Simulation summary

At the HSE06 ΔSCF level, an In atom (bonded to 5 O at 2.09 to 2.17 Å and 1 F at 2.21 Å; bonded to the added F; 4.4 Å into the amorphous InGaZnO4 from the interface) at an O vacancy with added H and F (charge +2; 2.9 Å into the amorphous InGaZnO4 from the interface) in a stack of amorphous SiO2 film on amorphous InGaZnO4 (remark: atoms' shifts narrowly missed their lab check; one small model of the interface; includes a wider rearrangement of the stack) shows a defect-induced shift in the In 3d binding energy of the same atom of 0.60 eV.

According to HSE06 ΔSCF on r²SCAN geometries, an In atom (with a share of the trapped electrons; neighbours O at 2.13, 2.18, 2.20 and 2.23 Å; nearest metal In at 2.85 Å; 1.86 Å from the defect) at an O vacancy holding one H (charge -1; as H on metal; the missing O was bonded to 3 In; nearest metals In at 1.9 Å, In at 2.0 Å, In at 2.7 Å, Zn at 3.0 Å and Zn at 3.1 Å) in a-In-Zn-O (cation ratio In:Zn = 2:1) (remark: not checked against measurements; a learned potential made the glass; it may ionize in a larger cell; metals trap two of the electrons, and in HSE06 such forms are almost never as stable as charge +1; without the cell's charged background, about 0.2 eV higher per unit of positive charge) has an In 3d core-level binding energy shift relative to the In average in the defect-free film of -0.45 eV.

At the r²SCAN ΔSCF level, an In atom (neighbours O at 2.08, 2.10, 2.12, 2.14 and 2.35 Å; nearest metal Zn at 3.00 Å; 2.36 Å from the defect) at an O vacancy (charge +2; the missing O was bonded to 2 In and 2 Zn; nearest metals In at 2.4 Å, Zn at 2.5 Å, Zn at 2.7 Å, In at 2.8 Å and Zn at 2.9 Å) in a-In-Zn-O (cation ratio In:Zn = 1:2) (remark: not checked against measurements; a learned potential made the glass; includes a lasting rearrangement of the glass; without the cell's charged background, about 0.2 eV higher per unit of positive charge) shows an In 3d core-level binding energy shift relative to the In average in the defect-free film of 0.47 eV.

At the r²SCAN ΔSCF level, an In atom (neighbours O at 2.13, 2.15, 2.17, 2.24, 2.31, 2.37 and 2.59 Å; nearest metal Ga at 3.00 Å) in amorphous InGaZnO_x (In/Ga/Zn molar ratio 1/2/1) (pristine structure from quench run 5) (remark: not checked against measurements; a learned potential made the glass) shows an In 3d core-level binding energy shift relative to the In average in the defect-free film of -0.14 eV.

According to r²SCAN ΔSCF, an In atom (with a share of the trapped electrons; neighbours O at 2.07, 2.12, 2.30 and 2.40 Å; nearest metal In at 2.75 Å; 2.91 Å from the defect) at interstitial H (charge -1; as a hydroxyl; nearest metals Zn at 2.5 Å, In at 2.6 Å, Zn at 2.9 Å, In at 2.9 Å and Zn at 3.4 Å) in amorphous In-Ga-Zn oxide (In:Ga:Zn = 1:1:4) (remark: not checked against measurements; a learned potential made the glass; metals trap two of the electrons, and in HSE06 such forms are almost never as stable as charge +1; includes a lasting rearrangement of the glass; without the cell's charged background, about 0.2 eV higher per unit of positive charge) has an In 3d core-level binding energy shift relative to the In average in the defect-free film of -0.20 eV.

According to LAK ΔSCF on r²SCAN geometries, an In atom (neighbours O at 2.00, 2.06, 2.14, 2.19 and 2.33 Å; nearest metal Zn at 2.84 Å; 2.23 Å from the defect) at an O vacancy (charge +2; the missing O was bonded to 2 In and 1 Ga; nearest metals Ga at 2.0 Å, In at 2.2 Å, In at 2.5 Å, Ga at 3.3 Å and Zn at 3.6 Å) in amorphous In-Ga-Zn oxide (In:Ga:Zn = 2:1:2) (remark: not checked against measurements; a learned potential made the glass; includes a lasting rearrangement of the glass; without the cell's charged background, about 0.2 eV higher per unit of positive charge) has an In 3d core-level binding energy shift relative to the In average in the defect-free film of 0.38 eV.

At the LAK ΔSCF on r²SCAN geometries level, an In atom (with a share of the trapped electrons; neighbours O at 2.11, 2.13, 2.18, 2.42 and 2.43 Å; nearest metal Ga at 2.63 Å; 3.1 Å from the defect) at interstitial H (charge -1; as a hydroxyl; nearest metals Ga at 2.5 Å, Ga at 2.5 Å, Ga at 2.6 Å, Ga at 2.6 Å and Ga at 2.9 Å) in amorphous In-Ga oxide (In:Ga = 1:5) (remark: not checked against measurements; a learned potential made the glass; metals trap two of the electrons, and in HSE06 such forms are almost never as stable as charge +1; includes a lasting rearrangement of the glass; without the cell's charged background, about 0.2 eV higher per unit of positive charge) shows an In 3d core-level binding energy shift relative to the In average in the defect-free film of -0.51 eV.

At the LAK ΔSCF on r²SCAN geometries level, an In atom (neighbours O at 2.10, 2.16, 2.17 and 2.36 Å; H at 1.85 Å; nearest metal Zn at 2.96 Å; 1.85 Å from the defect) at an O vacancy with one H 3.6 Å away (charge -1; as H on metal; the missing O was bonded to 3 In and 1 Zn; the metals nearest to the vacant site are In at 1.7 Å, In at 2.0 Å, In at 2.3 Å, In at 3.5 Å and In at 3.9 Å) in amorphous InGaZnO_x (In/Ga/Zn molar ratio 10/1/1) (remark: not checked against measurements; a learned potential made the glass; it may ionize in a larger cell; metals trap two of the electrons, and in HSE06 such forms are almost never as stable as charge +1; without the cell's charged background, about 0.2 eV higher per unit of positive charge) shows an In 3d core-level binding energy shift relative to the In average in the defect-free film of 0.19 eV.

According to r²SCAN ΔSCF, a random atom in amorphous InGaZnO_x (In/Ga/Zn molar ratio 1/3/2) (defect-free) (remark: not checked against measurements; a learned potential made the glass) has an average In 3d binding energy shift of 16 sites with respect to the In average in the defect-free film of -0.08 eV, a shift in In 3d core-electron binding energy (ΔCEBE) from the In average of the film without defects, minimum of 16 sites of -0.51 eV, an In 3d chemical shift with respect to the average In 3d binding energy in the defect-free film, highest of 16 sites of 0.51 eV, a 1σ scatter in ΔEB(In 3d) over 16 sites of 0.28 eV, an avg. ΔBE(In 3d) (9 sites bonded to 5 O, vs. mean In BE of the defect-free film) of -0.01 eV and an avg. ΔBE(In 3d) (6 sites bonded to 6 O, vs. mean In BE of the defect-free film) of -0.21 eV.

According to LAK ΔSCF on r²SCAN geometries, an In atom (neighbours O at 2.14, 2.18, 2.18, 2.19 and 2.25 Å; H at 1.95 Å; nearest metal Zn at 3.06 Å; 1.95 Å from the defect) at an O vacancy holding one H (charge +1; as H on metal; the missing O was bonded to 3 In and 1 Zn; nearest metals In at 2.0 Å, In at 2.1 Å, Zn at 2.5 Å, In at 2.6 Å and Zn at 3.2 Å) in amorphous InGaZnO_x (In/Ga/Zn molar ratio 2/1/3) (remark: not checked against measurements; a learned potential made the glass; without the cell's charged background, about 0.2 eV higher per unit of positive charge) has an In 3d core-level binding energy shift relative to the In average in the defect-free film of 0.10 eV.

According to HSE06 ΔSCF on r²SCAN geometries, an In atom (neighbours O at 2.06, 2.10, 2.14, 2.19 and 2.45 Å; nearest metal In at 3.09 Å; 2.26 Å from the defect) at an O vacancy (charge +2; the missing O was bonded to 3 In; nearest metals In at 2.3 Å, In at 2.5 Å, In at 2.8 Å, In at 3.0 Å and In at 3.1 Å) in amorphous InGaZnO_x (In/Ga/Zn molar ratio 4/1/1) (remark: not checked against measurements; a learned potential made the glass; without the cell's charged background, about 0.2 eV higher per unit of positive charge) has an In 3d core-level binding energy shift relative to the In average in the defect-free film of 0.75 eV.

According to r²SCAN ΔSCF, an In atom (with a share of the trapped electrons; neighbours O at 2.13, 2.22, 2.25 and 2.27 Å; nearest metal In at 3.02 Å; 1.81 Å from the defect) at an O vacancy (charge 0; the missing O was bonded to 3 In; nearest metals In at 1.8 Å, In at 1.9 Å, In at 2.2 Å, Zn at 3.4 Å and Zn at 3.5 Å) in a-In-Zn-O (cation ratio In:Zn = 5:1) (remark: not checked against measurements; a learned potential made the glass; it may ionize in a larger cell; includes a lasting rearrangement of the glass) has an In 3d core-level binding energy shift relative to the In average in the defect-free film of -0.39 eV.

At the HSE06 ΔSCF on r²SCAN geometries level, an In atom (with a share of the trapped electrons; neighbours O at 2.07, 2.20, 2.30 and 2.44 Å; nearest metal In at 2.90 Å; 1.64 Å from the defect) at an O vacancy with one H 2.5 Å away (charge -1; as H on metal; the missing O was bonded to 3 In and 1 Zn; the metals nearest to the vacant site are In at 1.6 Å, In at 1.8 Å, Zn at 2.7 Å, In at 2.7 Å and In at 3.3 Å) in amorphous InGaZnO_x (In/Ga/Zn molar ratio 5/1/3) (remark: not checked against measurements; a learned potential made the glass; metals trap two of the electrons, and in HSE06 such forms are almost never as stable as charge +1; without the cell's charged background, about 0.2 eV higher per unit of positive charge) shows an In 3d core-level binding energy shift relative to the In average in the defect-free film of -0.06 eV.

At the HSE06 ΔSCF on r²SCAN geometries level, an In atom (with a share of the trapped electrons; neighbours O at 2.13, 2.18, 2.21 and 2.23 Å; nearest metal In at 2.81 Å; 3.61 Å from the defect) at an O vacancy holding one H (charge -1; as H on metal; the missing O was bonded to 4 In; nearest metals In at 2.0 Å, In at 2.3 Å, In at 2.3 Å, In at 2.3 Å and In at 3.6 Å) in a-In-Ga-O (cation ratio In:Ga = 3:1) (remark: not checked against measurements; a learned potential made the glass; it may ionize in a larger cell; metals trap two of the electrons, and in HSE06 such forms are almost never as stable as charge +1; without the cell's charged background, about 0.2 eV higher per unit of positive charge) shows an In 3d core-level binding energy shift relative to the In average in the defect-free film of -0.65 eV.

At the HSE06 ΔSCF on r²SCAN geometries level, an In atom (neighbours O at 2.15, 2.15, 2.18, 2.25 and 2.39 Å; H at 1.84 Å; nearest metal Zn at 3.22 Å; 1.84 Å from the defect) at interstitial H (charge -1; as H on metal; nearest metals In at 1.8 Å, Ga at 1.9 Å, Ga at 2.7 Å, Ga at 3.2 Å and In at 3.2 Å) in amorphous InGaZnO_x (In/Ga/Zn molar ratio 2/1/1) (remark: not checked against measurements; a learned potential made the glass; the structure isn't a minimum in HSE06; usually not the lowest form at this charge; includes a lasting rearrangement of the glass; without the cell's charged background, about 0.2 eV higher per unit of positive charge) shows an In 3d core-level binding energy shift relative to the In average in the defect-free film of -0.01 eV.

At the LAK ΔSCF on r²SCAN geometries level, an In atom (with a share of the trapped electrons; neighbours O at 2.11, 2.11 and 2.18 Å; nearest metal Zn at 2.90 Å; 1.37 Å from the defect) at an O vacancy (charge 0; the missing O was bonded to 2 In and 2 Zn; nearest metals In at 1.4 Å, Zn at 1.7 Å, In at 2.6 Å, Zn at 2.7 Å and Zn at 3.0 Å) in a-In-Zn-O (cation ratio In:Zn = 1:1) (remark: not checked against measurements; a learned potential made the glass; it may ionize in a larger cell) shows an In 3d core-level binding energy shift relative to the In average in the defect-free film of -0.50 eV.

According to HSE06 ΔSCF, an In atom (bonded to 5 O at 2.03 to 2.25 Å; 3.2 Å from the defect's centre; 5.1 Å into the amorphous In3GaZn2O8 from the interface) at an O vacancy with added 2 H (charge +4; 2.3 Å into the amorphous In3GaZn2O8 from the interface) in a stack of amorphous Al2O3 film on amorphous In3GaZn2O8 (remark: atoms' shifts narrowly missed their lab check; one small model of the interface; includes a wider rearrangement of the stack; an unsure alignment; the passivant doesn't stay bonded at the defect; the defect has rebonded away from its first site) has a ΔBE(In 3d) vs. the interior mean of defect-free amorphous In3GaZn2O8 of 1.15 eV.

At the PBEsol ΔSCF on HSE06 geometries level, an In atom (bonded to 4 O at 2.15 to 2.27 Å and 1 In at 2.82 Å; 2.2 Å from the defect's centre; 1.3 Å into the bixbyite In2O3 from the interface) at an O vacancy (charge 0; 0.1 Å into the amorphous Al2O3 from the interface) in a stack of a-Al2O3 on bixbyite-type In2O3(001) (remark: atoms' shifts narrowly missed their lab check; one small model of the interface; includes a wider rearrangement of the stack) shows a defect-induced shift in the In 3d binding energy of the same atom of -0.28 eV, an In 3d ΔBE, initial-state part (with defect minus without, same atom) of 0.28 eV and a ΔEB^final(In 3d), screening term only, vs. the same atom without the defect of -0.56 eV.

At the PBEsol ΔSCF on HSE06 geometries level, an In atom (bonded to 5 O at 2.05 to 2.34 Å and 1 F at 2.32 Å; bonded to the added F; 3.3 Å into the amorphous In3GaZn2O8 from the interface) at an O vacancy with added F (charge +1; 2.8 Å into the amorphous In3GaZn2O8 from the interface) in a stack of amorphous HfO2 film on amorphous In3GaZn2O8 (remark: atoms' shifts narrowly missed their lab check; one small model of the interface) shows a defect-induced shift in the In 3d binding energy of the same atom of 0.36 eV, an In 3d ΔBE, initial-state part (with defect minus without, same atom) of 0.33 eV and a ΔEB^final(In 3d), screening term only, vs. the same atom without the defect of 0.03 eV.

According to HSE06 ΔSCF on r²SCAN geometries, the nearest metal to an H on metal at interstitial H (charge -1) in amorphous InGaZnO_x (In/Ga/Zn molar ratio 2/3/1) (remark: not checked against measurements; a learned potential made the glass; without the cell's charged background, about 0.2 eV higher per unit of positive charge; some sites aren't minima in HSE06; some sites include a lasting rearrangement of the glass; most sites probably have a lower form) has an average In 3d binding energy shift for 11 sites occupied by In, with respect to the In average in the defect-free film of -0.08 eV, a minimum In 3d core-level binding-energy shift over 11 In sites (relative to the In mean in the defect-free film) of -0.56 eV, a XPS binding-energy shift of In 3d from the indium average in the defect-free film (highest value among 11 sites where the probed atom is In) of 0.62 eV, a ΔEB(In 3d) averaged over the 5 sites with a first coordination shell of 4 O and 1 H, measured from the mean In value in the film without defects of 0.00 eV and a ΔEB(In 3d) averaged over the 6 sites with a first coordination shell of 5 O and 1 H, measured from the mean In value in the film without defects of -0.16 eV.

According to LAK ΔSCF on r²SCAN geometries, an In atom (with a share of the trapped electrons; neighbours O at 2.07, 2.14, 2.15 and 2.61 Å; nearest metal Ga at 2.65 Å; 1.69 Å from the defect) at an O vacancy with one H 3.2 Å away (charge -1; as H on metal; the missing O was bonded to 1 In and 2 Ga; the metals nearest to the vacant site are In at 1.7 Å, Ga at 1.7 Å, Ga at 2.2 Å, Ga at 2.6 Å and Ga at 3.5 Å) in a-In-Ga-O (cation ratio In:Ga = 1:1) (remark: not checked against measurements; a learned potential made the glass; metals trap two of the electrons, and in HSE06 such forms are almost never as stable as charge +1; includes a lasting rearrangement of the glass; without the cell's charged background, about 0.2 eV higher per unit of positive charge) has an In 3d core-level binding energy shift relative to the In average in the defect-free film of -0.34 eV.

At the LAK ΔSCF on r²SCAN geometries level, an In atom (with a share of the trapped electrons; neighbours O at 2.20, 2.26, 2.28, 2.40 and 2.59 Å; nearest metal In at 2.90 Å; 2.02 Å from the defect) at an O vacancy (charge 0; the missing O was bonded to 4 In; nearest metals In at 2.0 Å, In at 2.1 Å, In at 2.2 Å, In at 2.6 Å and Ga at 3.5 Å) in amorphous In-Ga-Zn oxide (In:Ga:Zn = 3:1:2) (remark: not checked against measurements; a learned potential made the glass; includes a lasting rearrangement of the glass) shows an In 3d core-level binding energy shift relative to the In average in the defect-free film of -0.16 eV.

At the LAK ΔSCF on r²SCAN geometries level, the metal atom (of those within 4 Å) whose 1s level changes most at interstitial H (charge +1) in a-InGaZnO4 obtained at a quenching rate of 3 K ps⁻¹ (remark: not checked against measurements; a learned potential made the glass; without the cell's charged background, about 0.2 eV higher per unit of positive charge; some sites include a lasting rearrangement of the glass) shows an avg. ΔBE(In 3d) (9 sites bonded to 5 O, vs. mean In BE of the defect-free film) of 0.31 eV and an avg. ΔBE(In 3d) (9 sites bonded to 6 O, vs. mean In BE of the defect-free film) of 0.11 eV.

According to r²SCAN ΔSCF, an In atom (with a share of the trapped electrons; neighbours O at 2.12, 2.13, 2.24 and 2.57 Å; nearest metal In at 2.86 Å; 1.87 Å from the defect) at an O vacancy (charge 0; the missing O was bonded to 4 In; nearest metals In at 1.9 Å, In at 2.1 Å, In at 2.3 Å, In at 2.8 Å and In at 3.9 Å) in amorphous In2O3 (remark: not checked against measurements; a learned potential made the glass; the structure isn't a minimum in HSE06; it may ionize in a larger cell) has an In 3d core-level binding energy shift relative to the In average in the defect-free film of -0.31 eV.